DFT results

crystal & theory & spin magnetic moment of Pt [μB] \\
\hline
fcc platinum & optB88-vdW & 0.00 \\